Computed values

Al-doped Σ11 (332)[11̄0] symmetric tilt grain boundary in bcc Mo, solute swapped for a Mo atom 0.7 Å from the plane of the boundary, one per 0.93 nm² of boundary area | r²SCAN (remark: this method missed its lab check) | energy change on moving the solute from a substitutional site in bulk Mo to the segregation site: -0.19 eV